[scalar-relativistic LDA] isolated neutral Xe–Ta diatomic system, lowest electronic state found, unrestricted calculation (remark: unlike r2SCAN's): difference between the numbers of majority- and minority-spin electrons at 2.8 Å = 3